First-principles data

Zr2RhB6(041) surface (space group Pbam); r2SCAN; γ_surf: 2.12 J m-2
ScTiTaOs4Al(210) surface (space group P4/mmm); r2SCAN; γ_surf: 3.17 J m-2
Na2BaTe2(0001) surface (space group P-3m1); r2SCAN; γ_surf: 0.22 J m-2
Ir2Si (space group Fm-3m), (331) surface; r2SCAN; γ_surf: 2.33 J m-2
InMo3O6(0001) surface (space group P6322); r2SCAN; γ_surf: 0.10 J m-2
Lu2Ni2O7(111) surface (space group Fd-3m), no spin; r2SCAN (remark: may be polar); γ_surf: 1.54 J m-2
TiNb13ReB30(10-13) surface (space group P-6m2); r2SCAN; γ_surf: 2.12 J m-2
PaVO5(100) surface (space group P21/c); r2SCAN; γ_surf: 0.80 J m-2
Ca3Rh4Ge13(210) surface (space group Pm-3n); r2SCAN (remark: perhaps lowered by a distortion); γ_surf: 0.88 J m-2
SrCu2MnN2(111) surface (space group P4/nmm); r2SCAN; γ_surf: 1.10 J m-2
KNaAgSbS4(001) surface (space group I-4); r2SCAN+rVV10; γ_surf: 0.42 J m-2
NiCu11Ge3Sb(201) surface (space group P21/m), no spin; r2SCAN; γ_surf: 1.00 J m-2
CdTe3(10-13) surface (space group P-3m1); r2SCAN+rVV10 (remark: perhaps lowered by a distortion); γ_surf: 0.07 J m-2
Ni8Ir18Au(011) surface (space group Immm), no spin; r2SCAN; γ_surf: 2.25 J m-2
LaSc2O4(130) surface (space group Cmcm); r2SCAN; γ_surf: 0.97 J m-2
Ga19Sn5SbO40(010) surface (space group Cm); r2SCAN; γ_surf: 1.74 J m-2
orthorhombic perovskite bismuth indate(001) surface (space group Pna21); r2SCAN (remark: may be polar); γ_surf: 0.90 J m-2
Cu2Sc2O5 (space group Pna21), (203) surface; r2SCAN+U (remark: may be polar); γ_surf: 1.33 J m-2
KY2AuO4(01-11) surface (space group P-3m1); r2SCAN; γ_surf: 0.84 J m-2
AlNbReO6(010) surface (space group Cmmm); r2SCAN; γ_surf: 1.28 J m-2
MoIn26P27(110) surface (space group F-43m); r2SCAN+rVV10; γ_surf: 0.83 J m-2
Pd5Pb3(101) surface (space group Pmmn); r2SCAN; γ_surf: 0.83 J m-2
Al2WO6(11-20) surface (space group P321); r2SCAN; γ_surf: 1.05 J m-2
MgZnSnO4(110) surface (space group P4122); r2SCAN; γ_surf: 1.36 J m-2